Calculated properties

r²SCAN+rVV10 with independent particles and r²SCAN+rVV10's gap, at 2000 nm run on TlYTe2 [R-3m], gap: own, wavelength: 2000, thickness: 500 finished: RI at 2000 nm = 3.09, Δn(2000 nm) = 0.086